We ran r2SCAN on C3 Ca3 Se1 (No. 65) (+1.5% [010] uniaxial strain, lateral dimensions fixed) (remark: without LO-TO splitting) and found that its top optical phonon is 1656 cm-1.
When Li2 O1 (No. 225) (+1% axial strain in the [001] direction) is calculated with PET-MAD-S 1.6 (machine-learned potential), the energy relative to the unstrained cell is 0.607 meV/atom and the uniaxial stress, positive in tension is 2.374 GPa.
We ran M06-HF on Al6 B1 Ga1 N8 (No. 115) (+2% equibiaxial strain in (001)) and found that its computed band gap is 9.68 eV.
When BaPtO3 (Cmcm) (on the lattice of SrPtO3) is calculated with HSE06, the computed band gap is 2.45 eV.
When ordered InGa$_{0.5}$Al$_{0.5}$Sb$_{0.5}$As$_{2.5}$ (No. 8) (+1.5% axial strain in the [001] direction) is calculated with PBEsol, the energy relative to the unstrained cell is 0.931 meV/atom and the uniaxial stress, positive in tension is 0.767 GPa.
When Ga2BP3 (P3m1) (+2.4% uniaxial strain along [0001]) is calculated with B3LYP, the computed smallest direct gap is 2.230 eV.
We ran r2SCAN on ordered Ga$_{0.4}$Al$_{0.6}$As$_{0.6}$Sb$_{0.4}$ (No. 44) ((001) biaxial strain, ε$_∥$ = +3%, ε$_⊥$ = 0) and found that its energy relative to the unstrained cell is 19.70 meV/atom and its mean in-plane stress, positive in tension is 3.894 GPa.
We ran MACE-MPA-0 (machine-learned potential) on Ni7Ge (Fm-3m) and found that its volume is 11.1 Å³/atom.
We ran LDA (VWN) on Cd2 O4 Si1 (No. 139) (with the lattice vectors of Sr$_2$SiO$_4$) and found that its computed band gap is 0.00 eV.
We ran r2SCAN on Zr2SnPtSe4Te4 (Cm) (remark: doubtful: it includes the strain energy of another functional's geometry) and found that its energy of mixing from ZrPtSe2Te2 and ZrSnSe2Te2 in the Pm structure is 7.804 meV/atom.
When Ga1 La2 Y1 (No. 123) (with the lattice vectors of La$_2$YSn) is calculated with r2SCAN, the computed band gap is 0.00 eV.
We ran OFR2 on C1 Si5 Sn2 (No. 35) and found that its energy of formation is 0.32 eV/atom.
When ordered Mg$_{0.5}$Hg$_{0.5}$S (No. 115) (-3% axial strain in the [100] direction) is calculated with PBEsol, the energy relative to the unstrained cell is 3.333 meV/atom and the uniaxial stress, positive in tension is -1.474 GPa.
When TiCo2Pt (P4/mmm) (-1.5% biaxial strain in the (001) plane) is calculated with EAM (force field) (remark: doubtful: it relaxed to a cell whose proportions differ from the given one's by over 8%), the lowest optical phonon at the zone centre (negative if imaginary) is 138.6 cm⁻¹.
When Se2 Si1 (No. 72) (with the lattice vectors of SiS$_2$) is calculated with HSE12s, the computed band gap is 2.16 eV. Experiment gives unstrained Se2 Si1 (phase not stated) a band gap of 2.4 eV.
When hexagonal close-packed Ru (+3% axial strain in the [0001] direction) is calculated with r2SCAN, the lattice constant a is 2.686 Å, the lattice constant c is 4.397 Å, the density is 12.22 g/cm³, the mean distance to the nearest neighbour is 2.686 Å, the shortest distance from Ru to its first shell of neighbours is 2.686 Å and the longest distance from Ru to its first shell of neighbours is 2.690 Å. As measured, unstrained Ru (P63/mmc) has a density of 12.2 g/cm³ (at STP). As measured, unstrained Ru (hcp, P63/mmc) has a = 2.7, c = 4.28 Å (298 K).
We ran r2SCAN on β-Bi$_2$Ti$_4$O$_{11}$ (-1% equibiaxial strain in (001)) and found that its energy relative to the unstrained cell is 2.179 meV/atom and its mean in-plane stress, positive in tension is -2.880 GPa.
We ran BLYP on Cu4 S2 Te2 Ti1 (No. 42) (remark: doubtful) and found that its hole mass (harmonic mean over directions) is 1.061 m_e.
We ran HSE06 on cubic elpasolite Cs$_2$KInCl$_6$ and found that its computed band gap is 5.08 eV.
When CaLaRh2 (Fm-3m) is calculated with PBEsol, the phonon-limited resistivity at 300 K is 15.1 μΩ cm.
We ran PET-MAD-S 1.6 (machine-learned potential) on Mo1 P4 Ta2 Zr1 (No. 156) and found that its bulk modulus is 155 GPa.
When Hf1 Se3 (No. 11) is calculated with rVV10, the volume is 24.4 Å³/atom.
When CrB-type TaB ((001) biaxial strain, ε$_∥$ = +1.6%, ε$_⊥$ = 0) is calculated with PBEsol, the density of states within about 0.2 eV of the Fermi level is 0.224 states/eV per atom, the mean Fermi velocity is 6.344 10⁵ m/s, the energy relative to the unstrained cell is 12.31 meV/atom and the mean in-plane stress, positive in tension is 10.64 GPa.
When In3 Sb1 Se2 (No. 71) (under an applied pressure of 0.5 GPa) is calculated with r2SCAN, the lattice constant a is 4.174 Å, the lattice constant b is 5.921 Å, the lattice constant c is 12.59 Å, the density is 6.661 g/cm³ and the mean distance to the nearest neighbour is 2.892 Å.